DFT results

[PET-OMat-S (machine-learned potential)] hexagonal WP (P6̄m2), +3% biaxial strain in the (0001) plane, other dimensions held: lowest optical phonon at the zone centre (negative if imaginary) = 309.9 cm⁻¹
[PBEsol] RuNiCu2 (P4/mmm): lowest optical phonon at the zone centre (negative if imaginary) = 162.2 cm⁻¹
[MACE-MPA-0 (machine-learned potential)] Li4CoAuIn2 (R3m): lowest optical phonon at the zone centre (negative if imaginary) = 57.52 cm⁻¹
[PBE] MoS₂, two-dimensional crystal, +3% uniaxial strain along a shortest lattice vector: lowest optical phonon at the zone centre (negative if imaginary) = 270.2 cm⁻¹